Computed values

* a-In-Ga-Zn-O (In:Ga:Zn = 2:1:2) containing an H_i defect, 161-atom supercell, sample 4: DFT (r2SCAN) (remark: a learned potential made the glass; not checked against measurements; the RPA puts such levels lower in energy; corrected for the glass's own relaxation) transition level below conduction band (+1/-1, between each charge's most stable site, counting only the hydride at -1) -1.30 eV, transition level below conduction band (+1/-1, between each charge's most stable site) -0.96 eV